First-principles data

| formula | symmetry | system | measured | method | remark | energy of formation [eV per atom] |
|---|---|---|---|---|---|---|
| ordered Mg2IrGe0.5Si0.5 | P-6m2 | - | - | PET-OMat-S (machine-learned potential) | - | -0.52 |
| Zn3Pd4Sc2 | C2/m | - | - | PET-OMat-S (machine-learned potential) | - | -0.71 |
| BiSb3S3Te3 | Pm | sheet, 1 layer | - | PET-MAD-S 1.6 (machine-learned potential) | doubtful: it includes the strain energy of another functional's geometry | -0.20 |
| calcium peroxide (CaO2) | C2/c | - | CaO2 (CaC2 type, I4/mmm): formation enthalpy -157.5 kcal/mol, or -2.277 eV/atom (298 K) | DFT (LDA) | doubtful: it includes the strain energy of another functional's geometry | -2.41 |
| In7As3Sb4 | R3m | - | - | DFT (r2SCAN) | - | -0.28 |
| VNbZrGe6 | P2 | - | - | PET-OMat-S (machine-learned potential) | - | -0.33 |
| GaRh2CaGe | I4mm | - | - | DFT (r2SCAN) | - | -0.83 |
| thorium nitride fluoride (ThNF) | R-3m | - | - | PET-MAD-S 1.6 (machine-learned potential) | - | -3.18 |
| ordered Zr0.25Ti0.75N | I4/mmm | - | - | DFT (LDA) | doubtful: it includes the strain energy of another functional's geometry | -2.18 |
| B3P2As | P3m1 | - | - | SCAN+rVV10 | doubtful: it includes the strain energy of another functional's geometry | -0.36 |
| ordered Mg0.4Cd0.6Se0.2Te0.8 | R3m | - | - | hybrid DFT (HSE06) | - | -0.80 |
| sodium tetrachlorogallate (NaGaCl4) | P2_12_12_1 | - | - | TM | doubtful: it includes the strain energy of another functional's geometry | -1.50 |